Simulation summary

formula	symmetry	method	result
In<sub>2</sub>Pb<sub>3</sub>Br<sub>8</sub>	C2/m	r2SCAN+rVV10	energy above the hull (EAH) 71 meV/atom; cohesive energy 2.93 eV/atom; ρ<sub>calc</sub> 4.98 g cm⁻³; ΔH<sub>f</sub> (incl. SOC) -0.828 eV/atom
Ru<sub>2</sub>Fr<sub>3</sub>O<sub>8</sub>	R-3m	r²SCAN	net spin moment 0.2 μ_B/atom
InZn<sub>2</sub>Ca<sub>4</sub>	R-3m	r²SCAN	elastic shear modulus 15.0 GPa; modulus of elasticity in tension 38.0 GPa; Poisson ratio (ν) 0.27; ρ<sub>calc</sub> 3.34 g cm⁻³; bulk modulus −V(∂P/∂V) 27.3 GPa; universal anisotropy factor A<sub>U</sub> 0.64
UP2O7	P1, triclinic	r2SCAN+U shifted to the HSE06 gap	absorption threshold for vertical transitions at α = 1 μm⁻¹ 5.64 eV; calculated excess of the optical onset over the energy gap 2.19 eV; absorption threshold for vertical transitions at α = 10 μm⁻¹ 6.10 eV; direct absorption coefficient at 589 nm 0.00 per μm; ideal solar cell efficiency η (thickness L = 0.5 μm, direct absorption) 0.5 %
Na<sub>2</sub>CoPO<sub>4</sub>F	P6<sub>3</sub>/m	r2SCAN+U	spacing between the uppermost valence band and the next one of like spin 0.00 eV
potassium metaantimonate	Fd-3m	HSE	calculated minimum vertical gap between the valence and conduction bands 3.42 eV; calculated SOC-corrected band gap 3.15 eV; calculated minimum direct band gap with spin-orbit coupling 3.41 eV
BaSrBi4	Pm	r2SCAN+rVV10	C11 54.3 GPa; C12 27.1 GPa; C13 19.6 GPa; C22 62.0 GPa; C23 22.7 GPa; C33 43.7 GPa
CeNa<sub>5</sub>S<sub>4</sub>	Immm	r2SCAN+rVV10 shifted to the HSE06 gap	absorption threshold for vertical transitions at α = 1 μm⁻¹ 4.06 eV; calculated excess of the optical onset over the energy gap 0.74 eV; absorption threshold for vertical transitions at α = 10 μm⁻¹ 5.67 eV; direct absorption coefficient at 589 nm 0.00 per μm; ideal solar cell efficiency η (thickness L = 0.5 μm, direct absorption) 0.4 %
NiY<sub>2</sub>S	Cmcm	r²SCAN	volume 21 A^3/atom
BaIn2Si2	Cmcm	r²SCAN	plasma energy ħω_p 2.45 eV; rms band velocity at the Fermi level 5.85 ×10⁵ m/s; ρ<sub>0</sub> × λ 50.6 ×10⁻¹⁶ Ω m²; plasma frequency along the direction where it is lowest 1.96 eV; ħω_p (max) 2.98 eV; electrical resistivity times electron mean free path (ρ·λ) for transport along the best axis 35.5 ×10⁻¹⁶ Ω m²
Ti<sub>3</sub>Se<sub>3</sub>S	P6<sub>3</sub>/m	r²SCAN	wavelength at the reflectance minimum 390 nm; reflectivity at the bottom of the spectral dip 24 %
BiPbNaO<sub>3</sub>	P2<sub>1</sub>/m	r2SCAN+rVV10 shifted to the HSE06 gap	absorption threshold for vertical transitions at α = 1 μm⁻¹ 3.20 eV; calculated excess of the optical onset over the energy gap 0.09 eV; absorption threshold for vertical transitions at α = 10 μm⁻¹ 3.86 eV; direct absorption coefficient at 589 nm 0.00 per μm; ideal solar cell efficiency η (thickness L = 0.5 μm, direct absorption) 2.5 %
Cr2RuSe4	P-1	r²SCAN	energy above the hull (EAH) 106 meV/atom; cohesive energy 3.94 eV/atom; ρ<sub>calc</sub> 5.98 g cm⁻³
CsInSb	C2/m	r2SCAN+rVV10	distance between the nearest indium and antimony atoms 2.93 Å; distance between the nearest cesium and antimony atoms 3.61 Å
ZnMn<sub>4</sub>Ta	F-43m	r²SCAN	elastic shear modulus 88.8 GPa; modulus of elasticity in tension 215 GPa; Poisson ratio (ν) 0.21; ρ<sub>calc</sub> 9.67 g cm⁻³; bulk modulus −V(∂P/∂V) 124 GPa; universal anisotropy factor A<sub>U</sub> 0.09
KHg2VBr8	P-1	r2SCAN+rVV10	volume 31 A^3/atom